Relaxed structures from a DFT study of Co(iPr-amd)2 adsorbed on Co/Si-terminated CoSi(100) precovered with 3.8 I per nm²

They can include metastable forms and reference structures, such as a clean host or a free molecule. Learned potentials proposed many of the starting structures, and made any amorphous part.

A slab (C16Co65H34I6N4Si64, net moment 1.5 μB), relaxed in rev-vdW-DF2 with the first 64 atoms held:
189
Lattice="12.4992 0 0 0 12.4992 0 0 0 32.5" pbc="T T F"
Co 0 2.219 6
Co 6.25 2.219 6
Co 3.125 5.344 6
Co 9.374 5.344 6
Co 0 8.469 6
Co 6.25 8.469 6
Co 3.125 11.594 6
Co 9.374 11.594 6
Si 0.983 0 6.055
Si 7.232 0 6.055
Si 4.108 3.125 6.055
Si 10.357 3.125 6.055
Si 0.983 6.25 6.055
Si 7.232 6.25 6.055
Si 4.108 9.374 6.055
Si 10.357 9.374 6.055
Si 4.687 0.58 6.874
Si 10.937 0.58 6.874
Co 2.468 1.562 6.929
Co 8.718 1.562 6.929
Si 1.562 3.704 6.874
Si 7.812 3.704 6.874
Co 5.593 4.687 6.929
Co 11.842 4.687 6.929
Si 4.687 6.829 6.874
Si 10.937 6.829 6.874
Co 2.468 7.812 6.929
Co 8.718 7.812 6.929
Si 1.562 9.954 6.874
Si 7.812 9.954 6.874
Co 5.593 10.937 6.929
Co 11.842 10.937 6.929
Co 4.687 2.468 8.21
Co 10.937 2.468 8.21
Co 1.562 5.593 8.21
Co 7.812 5.593 8.21
Co 4.687 8.718 8.21
Co 10.937 8.718 8.21
Co 1.562 11.842 8.21
Co 7.812 11.842 8.21
Si 0.58 1.562 8.264
Si 6.829 1.562 8.264
Si 3.704 4.687 8.264
Si 9.954 4.687 8.264
Si 0.58 7.812 8.264
Si 6.829 7.812 8.264
Si 3.704 10.937 8.264
Si 9.954 10.937 8.264
Co 5.344 0 9.138
Co 11.594 0 9.138
Si 3.125 0.983 9.084
Si 9.374 0.983 9.084
Co 2.219 3.125 9.138
Co 8.469 3.125 9.138
Si 0 4.108 9.084
Si 6.25 4.108 9.084
Co 5.344 6.25 9.138
Co 11.594 6.25 9.138
Si 3.125 7.232 9.084
Si 9.374 7.232 9.084
Co 2.219 9.374 9.138
Co 8.469 9.374 9.138
Si 0 10.357 9.084
Si 6.25 10.357 9.084
Co 0.01 2.217 10.426
Co 6.272 2.217 10.422
Co 3.143 5.344 10.415
Co 9.391 5.342 10.426
Co 0.015 8.467 10.415
Co 6.266 8.467 10.424
Co 3.135 11.59 10.423
Co 9.391 11.593 10.428
Si 4.114 3.117 10.473
Si 10.367 3.122 10.493
Si 0.988 6.244 10.48
Si 7.243 6.248 10.483
Si 4.114 9.369 10.475
Si 10.359 9.373 10.489
Si 0.988 12.493 10.486
Si 7.233 12.49 10.488
Si 4.705 0.547 11.321
Si 10.952 0.566 11.319
Co 2.483 1.537 11.322
Co 8.727 1.543 11.318
Si 1.58 3.684 11.316
Si 7.827 3.688 11.31
Co 5.605 4.682 11.31
Co 11.87 4.658 11.341
Si 4.696 6.809 11.319
Si 10.954 6.807 11.319
Co 2.475 7.801 11.314
Co 8.741 7.782 11.34
Si 1.565 9.932 11.322
Si 7.831 9.928 11.322
Co 5.606 10.903 11.334
Co 11.845 10.924 11.322
Co 4.717 2.474 12.572
Co 10.99 2.486 12.619
Co 1.613 5.618 12.589
Co 7.865 5.604 12.603
Co 4.719 8.719 12.582
Co 10.98 8.741 12.597
Co 1.592 11.847 12.601
Co 7.835 11.849 12.598
Si 0.598 1.523 12.808
Si 6.82 1.505 12.845
Si 3.706 4.645 12.785
Si 9.965 4.645 12.81
Si 0.573 7.766 12.793
Si 6.822 7.751 12.798
Si 3.69 10.865 12.786
Si 9.948 10.896 12.855
Si 9.453 0.924 13.429
Si 6.323 4.03 13.42
Si 3.222 0.909 13.503
Co 2.233 3.022 13.454
Co 8.437 3.039 13.463
Si 0.14 4.05 13.534
Co 5.338 6.114 13.51
Co 11.59 6.151 13.466
Si 3.217 7.161 13.491
Si 9.498 7.173 13.531
Co 2.214 9.23 13.499
Co 8.448 9.267 13.472
Si 0.075 10.294 13.496
Si 6.348 10.27 13.527
Co 5.308 12.389 13.472
Co 11.578 12.419 13.485
H 11.408 0.268 15.458
H 8.345 3.037 15.514
I 2.888 2.449 15.878
I 11.975 5.326 15.909
I 8.744 8.43 15.906
I 1.417 9.44 15.917
I 5.433 11.315 15.871
H 0.61 12.346 15.942
H 8.342 0.763 16.013
H 7.433 4.535 15.975
I 4.792 6.408 15.972
H 0.022 1.534 16.073
C 12.244 0.476 16.185
C 8.244 3.857 16.281
H 9.189 4.418 16.299
H 9.44 11.988 16.589
C 8.812 0.328 16.909
H 6.537 1.721 16.859
H 5.784 3.188 17.493
H 7.992 12.428 17.524
C 11.737 0.205 17.612
H 11.159 11.762 17.612
C 9.574 1.359 17.678
C 6.605 2.473 17.657
C 7.932 3.239 17.65
N 10.855 1.285 18.04
H 1.853 5.16 18.006
N 9.084 2.511 18.175
H 7.8 4.092 18.333
H 0.955 11.605 18.328
H 8.554 5.962 18.369
H 1.097 0.861 18.538
H 1.505 2.723 18.482
C 0.398 0.018 18.586
H 6.443 1.973 18.624
H 3.278 4.286 18.592
Co 10.784 3.054 18.798
H 9.841 7.114 18.756
C 2.281 4.649 18.881
C 9.025 6.518 19.191
C 1.416 3.453 19.301
N 12.483 3.732 19.378
H 8.276 7.205 19.613
H 0.022 12.426 19.615
N 10.584 4.692 19.728
H 2.421 5.384 19.686
C 11.898 4.77 19.982
H 0.289 6.715 20.17
H 8.008 4.051 20.314
C 9.57 5.581 20.274
H 2.974 2.442 20.43
C 1.937 2.782 20.578
H 1.32 1.912 20.841
C 0.061 5.84 20.8
C 8.48 4.777 20.989
H 10.049 6.221 21.036
H 0.996 5.481 21.238
H 1.929 3.478 21.431
H 7.701 5.449 21.377
H 11.905 6.176 21.613
H 8.909 4.215 21.831

A slab (Co64I6Si64), relaxed in rev-vdW-DF2 with the first 64 atoms held:
134
Lattice="12.4992 0 0 0 12.4992 0 0 0 32.5" pbc="T T F"
Co 0 2.219 6
Co 6.25 2.219 6
Co 3.125 5.344 6
Co 9.374 5.344 6
Co 0 8.469 6
Co 6.25 8.469 6
Co 3.125 11.594 6
Co 9.374 11.594 6
Si 0.983 0 6.055
Si 7.232 0 6.055
Si 4.107 3.125 6.055
Si 10.357 3.125 6.055
Si 0.983 6.25 6.055
Si 7.232 6.25 6.055
Si 4.107 9.374 6.055
Si 10.357 9.374 6.055
Si 4.687 0.58 6.874
Si 10.937 0.58 6.874
Co 2.468 1.562 6.929
Co 8.718 1.562 6.929
Si 1.562 3.704 6.874
Si 7.812 3.704 6.874
Co 5.593 4.687 6.929
Co 11.842 4.687 6.929
Si 4.687 6.829 6.874
Si 10.937 6.829 6.874
Co 2.468 7.812 6.929
Co 8.718 7.812 6.929
Si 1.562 9.954 6.874
Si 7.812 9.954 6.874
Co 5.593 10.937 6.929
Co 11.842 10.937 6.929
Co 4.687 2.468 8.21
Co 10.937 2.468 8.21
Co 1.562 5.593 8.21
Co 7.812 5.593 8.21
Co 4.687 8.718 8.21
Co 10.937 8.718 8.21
Co 1.562 11.842 8.21
Co 7.812 11.842 8.21
Si 0.58 1.562 8.264
Si 6.829 1.562 8.264
Si 3.704 4.687 8.264
Si 9.954 4.687 8.264
Si 0.58 7.812 8.264
Si 6.829 7.812 8.264
Si 3.704 10.937 8.264
Si 9.954 10.937 8.264
Co 5.344 0 9.139
Co 11.594 0 9.139
Si 3.125 0.983 9.084
Si 9.374 0.983 9.084
Co 2.219 3.125 9.139
Co 8.469 3.125 9.139
Si 0 4.107 9.084
Si 6.25 4.107 9.084
Co 5.344 6.25 9.139
Co 11.594 6.25 9.139
Si 3.125 7.232 9.084
Si 9.374 7.232 9.084
Co 2.219 9.374 9.139
Co 8.469 9.374 9.139
Si 0 10.357 9.084
Si 6.25 10.357 9.084
Co 0.014 2.219 10.425
Co 6.27 2.223 10.415
Co 3.139 5.34 10.412
Co 9.387 5.341 10.425
Co 0.012 8.461 10.42
Co 6.262 8.47 10.42
Co 3.135 11.595 10.424
Co 9.391 11.594 10.421
Si 4.115 3.12 10.484
Si 10.364 3.12 10.49
Si 0.982 6.242 10.487
Si 7.237 6.243 10.478
Si 4.112 9.371 10.482
Si 10.355 9.364 10.486
Si 0.989 12.495 10.499
Si 7.238 12.493 10.483
Si 4.708 0.563 11.319
Si 10.946 0.56 11.308
Co 2.498 1.534 11.342
Co 8.736 1.546 11.326
Si 1.581 3.686 11.317
Si 7.816 3.678 11.332
Co 5.6 4.676 11.319
Co 11.866 4.654 11.343
Si 4.687 6.808 11.32
Si 10.951 6.802 11.322
Co 2.472 7.785 11.3
Co 8.73 7.78 11.331
Si 1.566 9.94 11.303
Si 7.828 9.928 11.324
Co 5.608 10.911 11.329
Co 11.859 10.901 11.305
Co 4.746 2.5 12.594
Co 10.996 2.482 12.611
Co 1.611 5.624 12.594
Co 7.84 5.598 12.585
Co 4.718 8.726 12.583
Co 10.959 8.727 12.591
Co 1.618 11.86 12.624
Co 7.841 11.851 12.586
Si 0.597 1.533 12.805
Si 6.835 1.517 12.799
Si 9.943 4.634 12.79
Si 3.706 4.653 12.799
Si 0.572 7.775 12.839
Si 6.822 7.757 12.787
Si 3.722 10.902 12.811
Si 9.95 10.891 12.836
Co 2.202 9.301 13.41
Co 11.581 12.417 13.408
Si 3.265 0.938 13.544
Si 9.482 0.902 13.474
Co 2.221 3.046 13.454
Co 8.479 2.986 13.5
Si 0.133 4.056 13.544
Si 6.34 4.054 13.541
Co 5.345 6.132 13.487
Co 11.572 6.154 13.464
Si 3.199 7.193 13.504
Si 9.472 7.154 13.54
Co 8.446 9.271 13.465
Si 0.09 10.294 13.452
Si 6.353 10.285 13.538
Co 5.345 12.412 13.453
I 2.494 2.092 15.865
I 7.64 3.336 15.886
I 11.837 5.175 15.869
I 4.479 6.55 15.86
I 8.693 8.286 15.869
I 5.6 11.454 15.863
